Simulation summary

When a sheet of Bi2Te3 is calculated with HSE06, the computed band gap is 1.46 eV.
We ran PET-OMat-S (machine-learned potential) on PbCdSeTe (P3m1) and found that its lowest optical phonon at the zone centre (negative if imaginary) is 22.80 cm⁻¹.
We ran PBE on CoCuSbP (P3m1, no. 156) (+1% (11-20) biaxial strain) and found that its strain normal to the (11-20) plane is -1.057 %.
When In2NSb (R3m) (+1.5% uniaxial strain along [11-20], other dimensions held) is calculated with PET-OMat-S (machine-learned potential), the energy relative to the unstrained cell is 0.833 meV/atom and the uniaxial stress, positive in tension is 0.724 GPa.